Simulation summary

Cd2RaAs2 (space group P-3m1, #164), silicon at the arsenic position, 16.7% Si / sX-LDA (remark: doubtful) / total spin magnetic moment of the cell: 0.250 μB / maximum site-projected spin moment: 0.046 μB
AlMnY3PS6 (space group P1, #1), middle pair / r²SCAN (remark: not the ground state) / total spin magnetic moment of the cell: 8 μB / maximum site-projected spin moment: 3.862 μB / pairwise interaction energy ΔE_int (positive = repulsive): 0.693 eV
Cd2MgSSe2 (space group Cmc21, #36), bismuth at the selenium position, 1 in 12 / r²SCAN / total spin magnetic moment of the cell: 1 μB / maximum site-projected spin moment: 0.330 μB
Mg2GeO4 (space group I41/amd), Ni substituting for Mg, 1 in 8 / BLYP / total spin magnetic moment of the cell: 2 μB / maximum site-projected spin moment: 1.520 μB